First-principles data

Within r²SCAN, a Zn atom (bonded to 4 O; 3.39 Å from the defect) at an O vacancy (charge 0; the missing O was bonded to 2 Ga and 1 Zn; nearest metals Ga at 1.3 Å, Zn at 1.9 Å, Ga at 2.5 Å, Ga at 3.1 Å and Zn at 3.4 Å) in InGaZnO4 in the amorphous phase (remark: such values missed their lab check; a learned potential made the glass) is found to have a C_Q (e²qQ/h) of ⁶⁷Zn of -17.3 MHz and an electric field gradient asymmetry parameter of 0.81. Within r²SCAN, a N-for-O substitution paired with a vacancy on the O sublattice in alpha-quartz SiO2 (lowest-energy structure taken separately for each charge) (remark: not checked against measurements) is found to have a relaxation volume (charge state -1, electron reservoir at the VBM) of -1.3 Å³, a relaxation volume (charge state -1, electron reservoir at the CBM) of -16.2 Å³, a strain derivative of the defect formation energy, dE_f/dε, for biaxial tension in the (001) plane, q = -1, E_F at the VBM of -10 meV/%, a minimum ∂E_form/∂ε over orientations, uniaxial tension along [100] with lateral relaxation, charge state -1, Fermi level at E_v of -25 meV/% and a maximum strain derivative of the defect formation energy over orientations, uniaxial tension along [100], charge state -1, Fermi level at the VBM of 24 meV/%.